DFT results

r²SCAN predicts that LaSr2F7 (space group P3m1, trigonal) (remark: signs depend on the cell's orientation) has a linear EO (Pockels) coefficient r22 of -1.42 pm/V, a linear EO (Pockels) coefficient r33 of -0.51 pm/V, a linear EO (Pockels) coefficient r13 of -0.17 pm/V and a linear EO (Pockels) coefficient r51 of 0.14 pm/V.